Computed values

## CaGe4O9 [C2], -0.5% biaxial strain in the (010) plane
r²SCAN results
calculated band gap: 4.03 eV

## Sr2LaCu [P4mm], on the lattice of Ca2LaCu
HSE results
calculated band gap: 0.00 eV

## Sr2ScBiO6 [I4/m]
HSE results
calculated band gap: 3.67 eV

## Ta2AlCo5 [C222], +2.4% strain along [100], no Poisson relaxation
GGA-PBEsol results
calculated band gap: 0.00 eV

## Mg2Si [Fm-3m], (111) in-plane biaxial strain of -1%
rSCAN results
calculated band gap: 0.32 eV
expt.: unstrained Mg2Si (antifluorite, Fm-3m): band gap 0.77 eV (0 K, indirect)

## ZnGa2STe2Se [P1]
PBEsol+U+SOC results
calculated band gap: 0.82 eV

## cuprite Cu2O, (110) in-plane biaxial strain of +1%
GGA-PBEsol results
calculated band gap: 0.52 eV
expt.: unstrained Cu2O (Pn-3m): band gap 2.2 eV (0 K)

## Sr2AuBiO6 [C2/m], +1.6% biaxial strain in (010), no Poisson relaxation
HSE results
calculated band gap: 2.81 eV

## N2S3O [Cc]
HSE06+D3(BJ) results
calculated band gap: 3.14 eV

## Ta5V [Cmmm], (010) in-plane biaxial strain of +2.25%
MS-PBEl results
calculated band gap: 0.00 eV

## HfW2C2 [C2/m]
HISS results
calculated band gap: 0.00 eV

## ordered Sn0.25Si0.25Ge0.5 [P-4m2], -2.25% biaxial strain in (001), no Poisson relaxation
PBE0 results
calculated band gap: 1.30 eV

## Ge8SiC [Imm2], (001) in-plane biaxial strain of -1.2%
r²SCAN results
calculated band gap: 0.00 eV

## XeF2 [I4/mmm], at 2 GPa
HSE06+D3 results
calculated band gap: 4.36 eV

## ZrPSe [Immm]
HSE results
calculated band gap: 0.00 eV

## Mg3CdO4 [Cmmm], at 10 GPa
GGA-PBEsol results
calculated band gap: 2.57 eV

## BaSr5O2S4 [Cm]
HSE results
calculated band gap: 3.38 eV

## TiMo3S2Se6 [P3m1], (0001) in-plane biaxial strain of -4.5%
sX-LDA results
calculated band gap: 0.00 eV

## CsLi2N [P1]
DD-RSH-CAM results
calculated band gap: 1.62 eV

## Rb2LuBiS4 [P2/m], at 4 GPa
DSH results
calculated band gap: 3.26 eV

## Ti4N5 [I4/m]
AM05 results
calculated band gap: 0.00 eV

## BaLaTe2 [R-3m]
HSEsol+SOC results
calculated band gap: 0.00 eV

## BaAg2O2 [I41/amd]
GGA-PBEsol results
calculated band gap: 1.88 eV

## Pd3MgIn2 [P-3m1]
HSE results
calculated band gap: 0.00 eV